Computed values

1. hexagonal titanium diboride, neutral C in an interstitial position, in the boron-rich limit, using a cell of 24 atoms: DFT (PBEsol) (remark: doubtful: it includes the strain energy of another functional's geometry) formation energy 5.9 eV
2. GeSi2C2Sn [P3m1, trigonal], neutral Si antisite on the Sn site, pure-element reservoirs, 24-atom supercell: DFT-LDA (remark: doubtful: it includes the strain energy of another functional's geometry) formation energy -0.8 eV
3. CuBa2HgO4 [P4/mmm, tetragonal], neutral interstitial O, pure-element reservoirs, 32-atom supercell: DFT (PBE) (remark: doubtful: it includes the strain energy of another functional's geometry) formation energy -0.6 eV
4. NiPtTi2Si2 [Pmn2_1, orthorhombic], neutral vacancy on the Pt sublattice, pure-element reservoirs, 24-atom supercell: PET-OMAD-S (machine-learned potential) formation energy 2.9 eV
5. CuPt-ordered GaP0.5As0.5, neutral vacancy on the P sublattice, pure-element reservoirs, 28-atom supercell: DFT (PBEsol) formation energy 3.5 eV
6. ordered Mg0.5Zn0.5O [P3m1, trigonal], neutral vacancy on the Zn sublattice, (0001) biaxial strain ε = -4.5%, 36-atom cell, relative to the pure elements: PBE+D3 (remark: doubtful: it includes the strain energy of another functional's geometry) formation energy 6.2 eV
7. chromium silicon tritelluride [R-3, rhombohedral], neutral interstitial Si, pure-element reservoirs, 30-atom supercell: DFT-LDA (remark: doubtful: it includes the strain energy of another functional's geometry) formation energy 2.1 eV
8. AlB2-type TaB2 [P6/mmm], neutral H interstitial, 24-atom cell, Ta-rich: DFT (PBE) (remark: doubtful: it includes the strain energy of another functional's geometry) formation energy 2.5 eV
9. CdZn2Se3 [P63mc], neutral Zn vacancy (site 2 of 2), 48-atom cell, from the pure elements: DFT (r2SCAN) formation energy 3.7 eV
10. ordered ZrS1.5Te0.5 [P3m1, trigonal], neutral vacancy on the S sublattice (site 1 of 3), pure-element reservoirs, 24-atom supercell: optB88-vdW (remark: doubtful: it includes the strain energy of another functional's geometry) formation energy 4.2 eV
11. InGa4N5 [I-4], neutral N vacancy (next to 4 Ga), 30-atom cell, from the pure elements: DFT (PBEsol) formation energy 3.7 eV
12. ordered Hf0.5Ti0.5O2 [P2_12_12, orthorhombic], neutral vacancy on the Ti sublattice, pure-element reservoirs, 24-atom supercell: MACE-MPA-0 (machine-learned potential) formation energy 14.8 eV
13. PbZnCu2S4 [I-4, tetragonal], neutral vacancy on the Cu sublattice (site 1 of 2), pure-element reservoirs, 32-atom supercell: DFT-LDA (remark: doubtful: it includes the strain energy of another functional's geometry) formation energy 1.4 eV
14. Ge7C [P3m1, trigonal], neutral vacancy on the Ge sublattice (site 7 of 7), in the germanium-rich limit, using a cell of 32 atoms: DFT-LDA (remark: doubtful: it includes the strain energy of another functional's geometry) formation energy 2.4 eV
15. ordered Mg0.2Zn0.8O [Cm, monoclinic], neutral vacancy on the Zn sublattice (site 4 of 4), pure-element reservoirs, 30-atom supercell: DFT-LDA (remark: doubtful: it includes the strain energy of another functional's geometry) formation energy 6.4 eV
16. NbSSe [P-6m2], neutral S-on-Se antisite, 24-atom cell, from the pure elements: PET-MAD-S 1.6 (machine-learned potential) (remark: doubtful: it includes the strain energy of another functional's geometry) formation energy -0.5 eV
17. dichromium pentafluoride [C2/c, monoclinic], neutral vacancy on the Cr sublattice (6-fold site), in the chromium-rich limit, using a cell of 28 atoms: DFT (r2SCAN) (remark: doubtful) formation energy 3.6 eV
18. Cu2Sb-type MnAlGe [P4/nmm], neutral Al-on-Mn antisite, 24-atom cell, from the pure elements: MACE-MPA-0 (machine-learned potential) formation energy 0.8 eV
19. CoTe2 [Pnnm], neutral C interstitial, 24-atom cell, Te-rich: DFT (PBEsol) formation energy 4.1 eV
20. titanium disulphide, neutral vacancy on the Ti sublattice in a sheet, in the titanium-rich limit, using a cell of 48 atoms: DFT (PBE) formation energy 7.3 eV
21. lanthanum sesquioxide [P6/mmm, hexagonal], neutral vacancy on the O sublattice, in the oxygen-rich limit, using a cell of 30 atoms: DFT (PBE) formation energy 5.8 eV
22. Ag3Li3Cl5Br [P3m1, trigonal], neutral interstitial Ag, pure-element reservoirs, 36-atom supercell: DFT (PBE) (remark: doubtful: it includes the strain energy of another functional's geometry) formation energy 2.3 eV
23. Ti4ZrHfN6 [C2/m, monoclinic], neutral vacancy on the N sublattice (next to 1 Hf, 3 Ti and 2 Zr), pure-element reservoirs, 24-atom supercell: PET-OMAD-S (machine-learned potential) formation energy 3.0 eV
24. GaAl5PAs5 [P3m1], neutral P-on-Al antisite (site 2 of 5), 36-atom cell, from the pure elements: SevenNet-l3i5 (machine-learned potential) formation energy 1.1 eV
25. tantalum disulphide, neutral S antisite on the Ta site in a sheet, in the tantalum-rich limit, using a cell of 36 atoms: WC (remark: doubtful: it includes the strain energy of another functional's geometry) formation energy 5.9 eV
26. dipalladium silicide [P31m, trigonal], neutral Pd antisite on the Si site (site 2 of 2), in the silicon-rich limit, using a cell of 27 atoms: PET-OMat-S (machine-learned potential) formation energy 4.4 eV
27. In3Ga2As3Sb2 [Cm], neutral Sb vacancy (next to 4 In), 30-atom cell, from the pure elements: DFT-LDA (remark: doubtful: it includes the strain energy of another functional's geometry) formation energy 1.8 eV
28. ordered Ge2.5Si0.5N4 [F-43m, cubic], neutral vacancy on the N sublattice (next to 4 Ge), pure-element reservoirs, 28-atom supercell: revPBE+D3(BJ) (remark: doubtful: it includes the strain energy of another functional's geometry) formation energy 2.4 eV
29. GaScYN3 [P3m1, trigonal], neutral vacancy on the N sublattice (next to 3 Sc and 3 Y), pure-element reservoirs, 24-atom supercell: DFT (PBEsol) formation energy 4.2 eV
30. Sb2Se2Te [R-3m], neutral Sb-on-Se antisite, 35-atom cell, from the pure elements: PBE+D3(BJ) formation energy 0.8 eV
31. Ta2HfMgO8 [P2, monoclinic], neutral H in an interstitial position, pure-element reservoirs, 24-atom supercell: DFT (PBE) formation energy 1.7 eV
32. hexagonal ReB2 [P63/mmc], neutral O interstitial, 24-atom cell, Re-rich: MACE-MPA-0 (machine-learned potential) formation energy 3.5 eV